Computed values

Compound  Symmetry  Case  Functional  Spread of the adsorption energy of H over BEEF-vdW's ensemble [eV]  Spread of the adsorption energy of S over BEEF-vdW's ensemble [eV]  Spread of the adsorption energy of H less that of S over BEEF-vdW's ensemble [eV]
Pt8Te  I4/mmm  (112) surface  the study of adsorption in BEEF-vdW (on RPBE's structures)  0.07  0.29  0.28
Ca3Ni2As3  Cmcm  (010) surface  the study of adsorption in BEEF-vdW (on RPBE's structures)  0.08  0.16  0.15